DFT results

ordered Cd0.5Hg0.5Se(010) surface [Cm], 10.8 Å thick film | PBEsol | electron affinity: 4.7 eV
InRhBr6 [C2], nanosheet, 1 layer thick | TASK | electron affinity: 4.6 eV
CsBr2(100) surface [I4/mmm], 12.2 Å thick film | PBEsol | electron affinity: 3.8 eV
CsMnInCl6(11-20) surface [P312], 13.1 Å thick film | PBEsol | electron affinity: 4.2 eV
ordered WS1.4Se0.6, Te_S center (site 3 of 7) in a sheet, 1-in-14 replacement | HISS (remark: doubtful) | electron affinity: 3.6 eV
CsH2I(100) surface [Pmmn], 10.8 Å thick film | PBEsol | electron affinity: 1.2 eV
InAlBP3(010) surface [Imm2], 3.7 Å thick film | LDA | electron affinity: 3.9 eV
Li2Ba2SbBi(11-20) surface [P-6m2], 7.4 Å thick film | PBEsol | electron affinity: 3.2 eV
Cu2SiSe3 [Imm2], (100) surface, 11.7 Å film | vdW-DF3-opt1 | electron affinity: 4.8 eV
InAsS3, P_As center in a sheet, 1-in-4 replacement | r2SCAN | electron affinity: 4.9 eV
Ga2AlP3 [C2], (100) surface, 5.8 Å film | PBEsol | electron affinity: 5.1 eV
BiSb3Te6 [Pm], nanosheet, thickness of 2 layers | PBE0@PBE | electron affinity: 4.0 eV
Rb2MgCl2Br2(100) surface [I4/mmm], 12.5 Å thick film | SCAN | electron affinity: 1.6 eV
Sr4PbS5(100) surface [I4/mmm], 6.3 Å thick film | HSE06 | electron affinity: 3.4 eV
Ga2Al3P3Sb2(100) surface [Imm2], 8.1 Å thick film | HSEsol | electron affinity: 4.0 eV
ordered AlP0.4As0.6(100) surface [C2], 4.4 Å thick film | BEEF-vdW | electron affinity: 4.9 eV
Re2SSeTe2 [P-1], nanosheet, 1 layer thick | rVV10 | electron affinity: 4.1 eV
MgCu2Se2 [R-3m], (11-20) surface, 11.7 Å film | MVS | electron affinity: 3.7 eV
MgCdSSe [Pmc21], (010) surface, 21.5 Å film | PBEsol+D3 | electron affinity: 4.2 eV
CaAl2Se4(100) surface [I422], 7.4 Å thick film | PBEsol | electron affinity: 3.3 eV
AgBiSTe(100) surface [P4/nmm], 4.7 Å thick film | HSE06 | electron affinity: 4.2 eV
K2AgCoH6(11-20) surface [P-3m1], 11.2 Å thick film | r2SCAN | electron affinity: 2.0 eV
AlSiTe [R-3m], nanosheet, thickness of 2 layers | LDA+SOC | electron affinity: 3.8 eV
SrMgZn2F8 [Cmmm], (010) surface, 3.5 Å film | vdW-DF | electron affinity: 2.9 eV